Simulation summary

EuPtAl2 (R3m) by DFT (PBEsol) => Poisson's ratio (Hill average) 0.270, longitudinal speed of sound in a polycrystal 4.016 km/s, transverse speed of sound in a polycrystal 2.253 km/s, elastic Debye temperature 268.4 K
Sc2Co3Al (P63/mmc) by DFT (r2SCAN) => Poisson's ratio (Hill average) 0.326, longitudinal speed of sound in a polycrystal 6.211 km/s, transverse speed of sound in a polycrystal 3.156 km/s, elastic Debye temperature 438.1 K